Computed values

At the rev-vdW-DF2 level, Zr in place of one Mo atom 0.1 Å below the Mo/Si-terminated tetragonal MoSi2(110) surface shows a Δz of Zr from the topmost clean-surface atoms (positive outward) of 0.32 angstrom, an off-centre displacement of the zirconium atom of 0.42 angstrom, a d_min(Zr–Si) of 2.72 angstrom, a Bader effective charge of Zr of 1.15 e and a largest shift in a host atom's position of 0.10 angstrom.

At the rev-vdW-DF2 level, Zr_Al in Al3Ti(110) (Al-terminated, top-plane site) shows a Δz of Zr from the topmost clean-surface atoms (positive outward) of 0.30 angstrom, an off-centre displacement of the zirconium atom of 0.30 angstrom, a d_min(Zr–Al) of 2.81 angstrom, a d_min(Zr–Ti) of 2.96 angstrom, a Bader effective charge of Zr of 0.53 e and a largest shift in a host atom's position of 0.10 angstrom.

According to rev-vdW-DF2, a single Zr_Al defect in the first atomic layer of RuAl(110) (Al/Ru termination) has a Δz of Zr from the topmost clean-surface atoms (positive outward) of 0.20 angstrom, an off-centre displacement of the zirconium atom of 0.20 angstrom, a d_min(Zr–Ru) of 2.65 angstrom, a d_min(Zr–Al) of 3.04 angstrom, a Bader effective charge of Zr of 1.29 e and a largest shift in a host atom's position of 0.08 angstrom.